Simulation summary

[GGA-PBE] wurtzite CuI (P63mc), +1.6% uniaxial strain along [0001] (remark: doubtful): static k value = 8; vs expt.: unstrained CuI (F-43m): static permittivity = 6.5
[GGA-PBEsol] tetragonal ScGa2AlN4 (P-42m, No. 111), at 16 gigapascals: static k value = 10